First-principles data

When the reaction Al(acac)(CH3)* → Al(CH3)* + acac* on Ru(0001) (acac: acetylacetonate) is calculated with harmonic transition-state theory on optB88-vdW//rev-vdW-DF2 (remark: the same calculation in rev-vdW-DF2 missed its lab check on barriers), the log10(k_f/s⁻¹) at 200 °C is 0.7, the log10(k_f/s⁻¹) at 300 °C is 3.0, the log10(k_f/s⁻¹) at 400 °C is 4.6 and the log10 of the reverse rate coefficient in s⁻¹ per surface site at 300 °C, for unit coverages of the reacting species is 10.5. When *MoOI₃ → *MoOI₂ + *I on Mo(110) predosed with oxygen to 8.0 atoms nm⁻² (in-plane cell area 1.12 nm²) is calculated with harmonic transition-state theory on RPBE//rev-vdW-DF2 (remark: the layer rearranges into a higher form than its reference, and a lower one may exist; the barrier may be too high, as the path starts above the reactants' lowest state; the saddle has no imaginary mode on a rigid slab), the log10(k_f/s⁻¹) at 200 °C is 5.6, the log10(k_f/s⁻¹) at 300 °C is 6.8, the log10(k_f/s⁻¹) at 400 °C is 7.7 and the log10 of the reverse rate coefficient in s⁻¹ per surface site at 300 °C, for unit coverages of the reacting species is 4.0.